DFT results

## In2GaAlSe6 in R3, -0.5% uniaxial strain along [11-20]
GGA-PBE results
⟨ε_⊥⟩: 0.173 %

## ordered InP₀.₂₅As₀.₂₅Sb₀.₅ in R3m, rhombohedral
PET-MAD-S 1.6 (machine-learned potential) results
lowest ω_opt(Γ) (< 0 if imaginary): 30.41 cm^-1